Computed values

Task: estimate the BEEF-vdW on rescaled rev-vdW-DF2 geometries result for N diffusion into the Cu(100) surface (weakest-bound N_ads of 3 per cell (5.1 atoms nm⁻²), starting in the first 2.15 Å below the surface and ending 2.15–4.3 Å below it, both at minimum-energy sites, coadsorbates staying on the surface) (remark: not checked against measurements; not the effective barrier, as the route passes a lower minimum that would trap the atom).
Answer: transition-state energy relative to the initial state, excluding zero-point energy 1.18 eV